DFT results

chalcopyrite AgGaSe2(110) in I-42d, #122, 8.4 Å film; DFT-LDA; E_vac − E_CBM 4.5 eV
GeSiO4(001) in P21/c, #14, 7.1 Å film; PBEsol+D3; E_vac − E_CBM 4.1 eV
PbCdTe2 in R3m, sheet, 2 layers; DFT-LDA (remark: doubtful); E_vac − E_CBM 4.4 eV
rock-salt AlN(110), 5.7 Å film; PBE+D4; E_vac − E_CBM 3.8 eV [experiment: AlN (wurtzite, P63mc): electron affinity 1.9 eV (298 K)]
gallium arsenide (GaAs), (110) facet, 22.4 Å film; GGA-PBE; E_vac − E_CBM 4.3 eV [experiment: electron affinity 4.07 eV (single crystal, (110) face, photoelectric threshold minus gap)]
BP, sheet; DFT-LDA; E_vac − E_CBM 4.5 eV
Ga2AlAsSb2(11-20) in P3m1, #156, 8.5 Å film; GGA-PBE; E_vac − E_CBM 3.8 eV
Al2SSe, sheet; PBE+D3(BJ) (remark: doubtful); E_vac − E_CBM 4.0 eV
Ga3As2Sb in Imm2, (010) surface, 12.5 Å film; HSE06+D3(BJ); E_vac − E_CBM 3.7 eV
Ge(111), 13.3 Å film, hydrogen-capped; GGA-PBE; E_vac − E_CBM 4.2 eV
lithium carbide (LiC) in Immm, #71, (100) facet, 10.9 Å film; GGA-PBE; E_vac − E_CBM 2.8 eV
W2MoS3Se3 in Cm, #8, two-dimensional crystal, 2 layers; optB88-vdW (remark: doubtful); E_vac − E_CBM 4.3 eV
KO4Cl, (001)-oriented film, about 7 Å thick; LAK; E_vac − E_CBM 1.7 eV
Al2CO(11-20) in P-6m2, #187, 6.9 Å film; DFT-LDA; E_vac − E_CBM 3.1 eV
scheelite-type HfGeO4(001), 5.3 Å film; GGA-PBEsol; E_vac − E_CBM 4.2 eV
HgZnSeTe(11-20) in P3m1, #156, 4.3 Å film; GGA-PBEsol; E_vac − E_CBM 3.5 eV
barium telluride (BaTe3) in P-421m, #113, (100) facet, 15.8 Å film; r²SCAN+rVV10; E_vac − E_CBM 4.1 eV
yttrium scandium aluminum nitride (YScAlN3) in P3m1, #156, (11-20) facet, 9.5 Å film; GGA-PBEsol; E_vac − E_CBM 2.3 eV
magnesium zinc oxide (MgZnO2) in R-3m, #166, (10-10) facet, 4.3 Å film; r2SCAN meta-GGA; E_vac − E_CBM 2.9 eV
Sn2Ge2SeTe3 in Pm, #6, two-dimensional crystal, 1 layer; DFT-LDA (remark: doubtful); E_vac − E_CBM 3.9 eV
B4N3P in R-3m, #166, two-dimensional crystal, 5 layers; PBE+D3(BJ) (remark: doubtful); E_vac − E_CBM 3.3 eV
cesium potassium fluoride (CsKF2) in P4/mmm, #123, (110) facet, 11.4 Å film; HSE06@PBE; E_vac − E_CBM 0.6 eV
alpha-GeTe(11-20), 6.3 Å film; MS2; E_vac − E_CBM 4.4 eV [experiment: GeTe (R3m): electron affinity 4.2 eV (2e+20 carriers per cm³, from Al-Al2O3-GeTe junction, tunnelling)]
Pb2SeS, two-dimensional crystal; GGA-PBEsol; E_vac − E_CBM 3.1 eV
magnesium cadmium selenide (MgCd4Se5) in R3m, #160, (11-20) facet, 8.7 Å film; GGA-PBE; E_vac − E_CBM 4.3 eV
CuPt-ordered Ga2PAs(11-20), 7.8 Å film; DFT-LDA; E_vac − E_CBM 4.2 eV
barium lead tin oxide (BaPbSn2O6) in I-42m, #121, (100) facet, 5.8 Å film; GGA-PBE; E_vac − E_CBM 2.9 eV
cadmium indium aluminum oxide (CdInAlO4) in R3m, #160, (11-20) facet, 8.4 Å film; PBEsol+D3(BJ); E_vac − E_CBM 4.7 eV
Bi2Sb4Te9 in Cm, sheet, 1 layer; PBE+D3(BJ); E_vac − E_CBM 4.2 eV
HfSSe in P3m1, #156, two-dimensional crystal, 2 layers; PBE+D3(BJ); E_vac − E_CBM 5.1 eV
alpha-As2Se3, two-dimensional crystal, 3 layers; PBE0@PBE; E_vac − E_CBM 3.3 eV
ilmenite-type MgSnO3(11-20) in R-3, #148, 10.7 Å film; GGA-PBE; E_vac − E_CBM 5.4 eV